First-principles data

With DFT (r2SCAN), we obtain for migration of the Mn interstitial in hexagonal Ti in P63/mmc (remark: this method missed its lab check) a maximum saddle-point energy along the path, referenced to the guest atom on a substitutional site of 1.82 eV. With RPBE on r2SCAN geometries, we obtain for migration of the Co interstitial in hexagonal Zr in P63/mmc (remark: the same calculation in r2SCAN missed its lab check; a lower path may be missing) a maximum saddle-point energy along the path, referenced to the guest atom on a substitutional site of 0.22 eV. Calculations on migration of the Co interstitial in cubic Ta in Im-3m with DFT (r2SCAN) (remark: this method missed its lab check) yield a maximum saddle-point energy along the path, referenced to the guest atom on a substitutional site of 2.50 eV.